Simulation summary

When 4H-SiC (start: r²SCAN, carriers: electrons) is calculated with G₀W₀@r2SCAN, the electron mass by G0W0, in the lightest direction is 0.32 mₑ, the electron mass by G0W0, in the heaviest direction is 0.36 mₑ, the assured density-of-states mass of the electrons by G0W0 is 0.73 mₑ, the complexity factor of the electrons by G0W0 is 3 and the assured complexity factor of the electrons by G0W0 is 3.